Computed values

formula; symmetry; method; bulk modulus [GPa]
Ta2IrB2; P4/mbm, No. 127; r²SCAN; 314